DFT results

PBEsol run on trigonal Mo3Ru4Nb2 [No. 164] (remark: without LO-TO splitting) finished: highest optical phonon frequency at Γ = 226 cm⁻¹
PET-OMat-S (machine-learned potential) run on cubic In2Pt6N [No. 225] (remark: without LO-TO splitting) finished: highest optical phonon frequency at Γ = 350 cm⁻¹